Calculated properties

crystal & symmetry & case & functional & result \\
\hline
Na5NiSO2 & #123 & biaxial ε∥ = +1%, (100) plane & GGA-PBE & magnetization M 0.11 μB/atom \\
Ba3Hf2SnO9 & #123 & - & r²SCAN & calculated band gap Eg 2.93 eV \\
ordered Sn0.25Si0.25Ge0.5 & #122 & (001) biaxial strain, ε∥ = -3%, ε⊥ = 0 & GGA-PBEsol & lowest zone-center optical phonon frequency (negative if imaginary) 52.47 cm-1 \\
Nd3Mn2Ga5Sn4 & #71 & - & GGA-PBE & mean atomic volume 22.0 Å^3/atom \\